ScZnAlO4 (space group R3m), +1.5% biaxial strain in the (0001) plane; PBE; calculated bandgap energy 3.55 eV